amorphous mixed oxide of indium, gallium and zinc in the atomic proportions 5:1:6, O atom (bonded to 2 In and 1 Zn; 2.58 Å from the defect) at interstitial H (charge -1; as H on metal; nearest metals In at 2.1 Å, In at 2.2 Å, In at 2.2 Å, In at 2.9 Å and Zn at 2.9 Å) by DFT-r2SCAN (remark: such values missed their lab check; a learned potential made the glass; usually not the lowest form at this charge) → C_Q(¹⁷O) 3.78 MHz, asymmetry parameter η of the electric field gradient tensor 0.35